Within r2SCAN0, CaGaIrTi (No. 216) is found to have a calculated smallest direct gap of 2.908 eV.
BrClGa2Te2 (No. 8) was studied in HSE06+D3, where its calculated smallest direct gap equals 2.196 eV and its hole mass (harmonic mean over directions) equals 0.428 m_e.
BrIK2O8 (No. 119) was studied in r2SCAN, where its calculated smallest direct gap equals 3.083 eV.
BrCsIRb (No. 123) (-3% uniaxial strain parallel to [100]) was studied in PBEsol, where its calculated smallest direct gap equals 3.800 eV.
calcium metaborate (No. 66) was studied in HSE06, where its calculated smallest direct gap equals 7.451 eV and its hole mass (harmonic mean over directions) equals 1.315 m_e.
As2Ba3S8 (No. 164) was studied in mBJ, where its calculated smallest direct gap equals 2.159 eV.
Within HSE06, MgPb4S2Se3 (No. 166) is found to have a calculated smallest direct gap of 0.910 eV, a hole mass (harmonic mean over directions) of 0.161 m_e, a shear modulus (Hill average) of 29.40 GPa, a Young's modulus (Hill average) of 75.09 GPa, an elastic constant C11 of 89.13 GPa and an elastic constant C12 of 36.47 GPa.
Within SCAN, Mg3O6Y2 (No. 160) is found to have a calculated smallest direct gap of 2.633 eV.